First-principles data

r2SCAN predicts that In₃Zn₃Pt₂PdZr₃ in Imm2 has a mean distance from Pd to its 8 nearest neighbours of 2.859 Å.